First-principles data

compound & space group & case & theory & remark & result & expt. \\
\hline
Pb$_{3}$GeSn$_{2}$ & Imm2 & - & MACE-MPA-0 (machine-learned potential) & - & min. optical phonon freq. at Γ (imag. as negative) 25.13 cm⁻¹ & - \\
ZnMgO$_{2}$ & R3m & - & revPBE & - & formation energy -1.89 eV/atom & - \\
HgMg3S3Se & P3m1 & - & r2SCAN & - & theoretical band-gap energy 1.26 eV & - \\
β-Ge$_{3}$N$_{4}$ & - & uniaxial [1-100] strain of +2.4% & MACE-MPA-0+D3(BJ) (machine-learned potential) & - & atomic volume 12.6 A^3/atom & - \\
Y2PdCdSn4 & P4/mmm & - & PBEsol & - & formation energy -0.60 eV/atom & - \\
InZn$_{2}$AgSe$_{4}$ & I-42m & at p = 0.5 GPa & PBEsol & - & electron effective mass m* 0.04 m_e & - \\
BaGeO2 & - & sheet & WC & doubtful: the pseudopotential, basis or grid may have caused an error & electron effective mass m* 1.35 m_e & - \\
Cu$_{3}$LaBa$_{2}$O$_{6}$ & P4/mmm & - & PBEsol & - & crystallographic density D$_{x}$ 6.419 g/cm^3; mean nearest-neighbour distance 2.099 angstrom; length of lattice vector a 3.895 angstrom; cell parameter along the c axis 11.94 angstrom; average Cu-site bond length (first coordination sphere) 1.920 angstrom & - \\
PbTiSr$_{2}$O$_{6}$ & I4/m & - & PBEsol & doubtful: it includes the strain energy of another functional's geometry & formation energy -2.52 eV/atom & - \\
FeNaO$_{2}$ & C2/m & +0.5% (100) biaxial strain & LDA+U & - & largest on-site spin moment 4.147 μ_B & unstrained FeNaO2 (β, Pna21): ordered moment = 4.2 μB (for Fe, 290 K) \\
MnNi4Co5 & P3m1 & -3% uniaxial strain along [1-100] & PBEsol & - & mean strain normal to the load axis 0.946 % & - \\
InAlC$_{3}$N$_{6}$ & R3c & - & MACE-MPA-0 (machine-learned potential) & - & atomic volume 12.6 A^3/atom & - \\